## ZnLi3 [Pm-3m], on the lattice of ZnAg3
DFT (LDA) results
lowest zone-centre optic mode frequency (negative when imaginary): 190.7 cm-1

## Cu2NiO4Si [P2/m], +1.6% uniaxial strain along [001]
DFT-r2SCAN results
lowest zone-centre optic mode frequency (negative when imaginary): 90.12 cm-1

## intermetallic NbIr2Cu [P4/mmm]
DFT-HSE06 results
lowest zone-centre optic mode frequency (negative when imaginary): 97.20 cm-1

## ScAuTe2 (scandium gold telluride) [R-3m]
SevenNet-0 (machine-learned potential) results
lowest zone-centre optic mode frequency (negative when imaginary): 45.08 cm-1

## KNO2 [Amm2]
DFT-PBEsol results
lowest zone-centre optic mode frequency (negative when imaginary): -40.89 cm-1

## intermetallic CuSn2 [Fm-3m]
DFT-HSE06 results
lowest zone-centre optic mode frequency (negative when imaginary): 107.5 cm-1

## CdCu2S4Si [Pmn21], +1.5% uniaxial strain along [010]
DFT-r2SCAN results
lowest zone-centre optic mode frequency (negative when imaginary): 52.29 cm-1
average high-frequency dielectric constant: 6.714
n∞ (orientational average): 2.591

## BaFMnP [P4/nmm]
DFT-PBEsol results
lowest zone-centre optic mode frequency (negative when imaginary): 83.01 cm-1